Simulation summary

With r²SCAN, we obtain for HfTaCAs [P6₃mc] an electric field gradient (EFG) V_zz at hafnium nuclei of 3.49 ×10²¹ V/m², a η_Q(Hf) of 0.00, a Hf NQCC (absolute value) of 284 MHz, a highest nuclear quadrupole resonance frequency of hafnium of 60.9 MHz, an electric field gradient (EFG) V_zz at tantalum nuclei of -5.58 ×10²¹ V/m² and a η_Q(Ta) of 0.00.
With r²SCAN+rVV10, we obtain for SrTi8S16 [P-3m1] a color coordinate L* of 68, a redness (a*) of -6, a colour coordinate b* of 18 and a C* (CIELAB color) of 19.
Calculations on InSiTe₃ [P-31m] with HSE06 yield a calculated E_g of 0.95 eV.
Calculations on Ti₄Ni₃Ir [R-3m] with r²SCAN yield a d_NN(Ti–Ni) of 2.51 Å and a d_NN(Ti–Ir) of 2.65 Å.
With r²SCAN+rVV10 shifted to the HSE06 gap, we obtain for CsPbI₂F [P4/mmm] a calculated energy difference ΔE (absorption onset minus band gap) of 0.02 eV, an absorption threshold for vertical transitions at α = 10 μm⁻¹ of 2.89 eV, a direct optical absorption coefficient α at λ = 589 nm of 0.00 per μm and an ideal PCE at 0.5 μm absorber thickness (direct transitions only) of 17.6 %.
With r²SCAN, we obtain for EuThV₂O₈ [I-4m2] an E_f of -3.25 eV per atom.
With r²SCAN, we obtain for Cu₃Co₃S₈ [R-3m] an electric field gradient (EFG) V_zz at cobalt nuclei of -2.35 ×10²¹ V/m², a η_Q(Co) of 0.53, a Co NQCC (absolute value) of 23.8 MHz and a highest nuclear quadrupole resonance frequency of cobalt of 4.96 MHz.
Calculations on Ca₂Sc₂CBi₂ [I4/mmm] with r²SCAN yield a Sc 3d electron count per atom (filled states) of 1.8, a C 2p electron count per atom (filled states) of 3.7, an occupied C 2p band centre relative to E_F of -2.29 eV, a Bi 6s electron count per atom (filled states) of 1.7, an occupied Bi 6s band centre relative to E_F of -11.31 eV and a Bi 6p electron count per atom (filled states) of 4.5.
Calculations on LaNp4O12 [C2/m] with r²SCAN yield an E_f of -3.26 eV per atom.
With r²SCAN, we obtain for La₅Ga₂Ge₅ [C2/m] a La 5d electron count per atom (filled states) of 2.1, an occupied La 5d band centre relative to E_F of -2.02 eV, a La 4f electron count per atom (filled states) of 0.1, an occupied La 4f band centre relative to E_F of -1.38 eV, a Ga 4s electron count per atom (filled states) of 1.0 and an occupied Ga 4s band centre relative to E_F of -6.88 eV.
Calculations on the 189Os nuclear gamma resonance (NGR) spectrum of RbOsOCl₄ [C2/m] with r²SCAN+rVV10 yield an Os Mössbauer isomer shift with respect to the ¹⁸⁹Ir source of 0.14 mm/s.
Calculations on Na₂NiIO₆ [C2/m] with r²SCAN yield a d_NN(I–O) of 1.87 Å, a d_NN(Ni–O) of 2.00 Å and a d_NN(Na–O) of 2.27 Å.